Calculations on monoclinic Ag3SbSe2S2 in C2, no. 5 with a fit to the RPA's screening (on r2SCAN's bands) yield an inverse screening length of 1.23 Å⁻¹.

Calculations on monoclinic In23MoSe30S6 in Cm, no. 8 with r2SCAN+rVV10 yield a largest atom-resolved magnetic moment of 1.90 μ_B, a spontaneous magnetization of 0.00 T and an energy advantage of parallel spin alignment over the best alternative arrangement of -2 meV per magnetic atom.

Calculations on orthorhombic Be8B2Cl5F17 in Pmm2, no. 25 with r2SCAN meta-GGA yield a magnetic moment of 0.00 μB/atom.

With HSE06 hybrid DFT, we obtain for rhombohedral samarium formate in R3m, no. 160 (remark: 4f levels left out) a calculated minimum vertical gap between the valence and conduction bands of 5.95 eV.

With the study of a defect (r2SCAN, against HSE06's band edges), we obtain for a H_i center in triclinic Tm2Be2O5 in P-1, no. 2 a defect formation energy (DFE) with EF at the center of the band gap, under defect-favoring growth conditions of 0.40 eV.

With r2SCAN meta-GGA, we obtain for Zr10MnSb5 in I422 a formation energy of -0.71 eV per atom.

Calculations on tetragonal copper disulfide in P-421m, no. 113 with r2SCAN+rVV10 yield a formation energy of -0.15 eV per atom.

With r2SCAN meta-GGA, we obtain for monoclinic Sr4Ni3O10 in P21/c, no. 14 a volume per atom of 12.2 Å^3/atom.

In the lab, HgGa2S4 (I-4) shows a band gap of 2.84 eV (300 K, same data interpreted as direct gap, unpolarized, optical measurements). With DD-r2SCANH with spin-orbit coupling, we obtain for defect chalcopyrite mercury thiogallate in I-4, no. 82 a calculated VBM–CBM gap of 3.05 eV.

With HSEsol, we obtain for Ge5Se4S in C2/m a mass per unit volume of 5.62 g cm⁻³ and an energy above the lowest-energy combination of other phases of 81 meV/atom.

With r2SCAN meta-GGA, we obtain for monoclinic Na3Mg2SbO6 in C2/m, no. 12 a volume per atom of 11.0 Å^3/atom.

With r2SCAN meta-GGA, we obtain for hexagonal Ba4Eu4Zn3PtO15 in P63mc, no. 186 (remark: the magnetic order is undecided) a magnetic moment of 0.89 μB/atom.

With r2SCAN meta-GGA, we obtain for orthorhombic Sc2ZrGe3 in Pnma, no. 62 an average energy of a set of vacancies of 1.72 eV.

With r2SCAN+U+rVV10, we obtain for a (0001)-oriented surface of trigonal NiVTcO7 in P-3, no. 147 a semilocal EA of 6.54 eV and an E_vac − E_VBM (semilocal DFT) of 8.83 eV.

Calculations on hexagonal ZrOsB in P-62m, no. 189 with r2SCAN meta-GGA yield a volume per atom of 13.4 Å^3/atom.

With r2SCAN meta-GGA, we obtain for tetragonal Mg2RuO4 in P4122, no. 91 a formation energy of -2.17 eV per atom.